Simulation summary

Formula & Symmetry & System & Theory & Remark & Mean in-plane stress, positive in tension [GPa] \\
\hline
Rb4SSe & P4/mmm, #123 & +1% biaxial strain in (001), no Poisson relaxation & GAM & - & 0.345 \\
AgCu8 & I4/mmm, #139 & (001) in-plane biaxial strain of +2.4% & HSEsol & - & 1.164 \\
RbScGeCl6 & P312 & -2.25% biaxial strain in the (10-10) plane, other dimensions held & GGA-PBEsol & - & -0.861 \\
InGa5Bi6 & P3m1, #156 & (0001) in-plane biaxial strain of -3% & r²SCAN & - & -2.668 \\
ZrTe & P4/nmm, #129 & (001) in-plane biaxial strain of -2.4% & rVV10 & - & -4.829 \\
BaAgGa3 & I4mm, #107 & (001) in-plane biaxial strain of +2.4% & HSE & - & 1.415 \\
CdZn3Se2Te2 & Pm & -3.6% biaxial strain in the (010) plane, other dimensions held & GGA-PBEsol & - & -5.233 \\
InGa3As2Sb2 & R3m, #160 & +3% biaxial strain in (11-20), no Poisson relaxation & r²SCAN0+SOC & - & 4.201 \\
Co4Rh & I4/m & -1% biaxial strain in the (001) plane & r²SCAN & doubtful: two programs disagree under PBEsol & -2.346 \\
SrV2O6 & C2/m & +2.4% biaxial strain in the (010) plane & r²SCAN & doubtful: two programs disagree under PBEsol & 1.513 \\
GeAs2Te4 & R-3m, #166 & (0001) in-plane biaxial strain of +2.4% & r²SCAN+rVV10+SOC & - & 2.103 \\
Nb2W5 & R-3m, #166 & +1% biaxial strain in (0001), no Poisson relaxation & HSE & doubtful: differences from other cells or methods may come from unequal k-meshes, smearings or other settings & 5.959 \\